DFT results

| Crystal | Space group | Case | Theory | Result |
|---|---|---|---|---|
| ScAlN2 | R-3m | - | DFT (LDA) | length of lattice vector a 3.011 angstrom; c 14.59 angstrom; ρ_calc 4.348 g cm⁻³; average nearest-neighbor distance 2.096 angstrom; shortest interatomic distance d_min 2.068 angstrom |
| ordered Cd0.5Zn0.5O | Cm, no. 8 | Ga_Cd (site 1 of 3), 11.1% Ga | DFT-PBEsol | length of lattice vector a 12.31 angstrom; unit-cell parameter b 3.375 angstrom; c 8.149 angstrom; average distance from the dopant site to its 4 nearest neighbors 1.879 angstrom; volumetric strain based on volume per atom -1.788 % |
| MgCu2-type SrPt2 | - | Ba_Sr, 1 in 8 | DFT-PBE | length of lattice vector a 7.899 angstrom; average distance from the dopant site to its 16 nearest neighbors 3.338 angstrom; volumetric strain based on volume per atom 0.788 % |
| Hf2Zr2CN3 | C2/m | - | DFT-PBE | length of lattice vector a 5.633 angstrom; unit-cell parameter b 3.250 angstrom; c 10.79 angstrom; ρ_calc 10.13 g cm⁻³; average nearest-neighbor distance 2.272 angstrom; average bond length from C to its 6 closest atoms 2.294 angstrom |